clean (111) surface of iridium, surface Ir atom (bonded to H and 9 Ir; level with the adsorbate-free surface's top heavy atom; one of 2 alike) beside the adsorbed product of the step NMe2* → MeN=CH2* + H* (earlier: NMe2 is adsorbed alone), at a coverage of 0.98/nm² / RPBE ΔSCF on r2SCAN+rVV10 geometries (remark: its lab check passed, but had no case like this; the product may have lower forms) / BE(Ir 4f7/2) relative to the Fermi edge with single-line experimental calibration 60.28 eV / Ir 4f7/2 CLS relative to the substrate component -0.53 eV